Simulation summary

A S_O center in GaInO4Zn [#10] (Ga and Zn ordered in rows, charge +1, spin 1/2, on the O site with 2 Ga and 2 Zn at a mean 2.03 Å, about Cs symmetry, nucleus: In with 6 O at 2.12 to 2.26 Å, 3.38 Å from the atom with the most spin) was studied in PBEsol on HSE06 geometries (remark: this charge is never the stable one), where its C_Q(¹¹⁵In) equals 162 MHz and its local spin population from Voronoi analysis equals -0.001 electrons.
Within DD-PBE0 on HSE06 geometries, Mn on In's site in bixbyite In2O3 [Ia-3] (charge 0, spin 2, on the In site with 6 O at a mean 2.19 Å, about C2 symmetry, nucleus: In with 6 O at 2.14 to 2.20 Å, 3.39 Å from the atom with the most spin, mean of 2 alike) is found to have a C_Q(¹¹⁵In) of 156 MHz and a local spin population from Voronoi analysis of 0.003 electrons.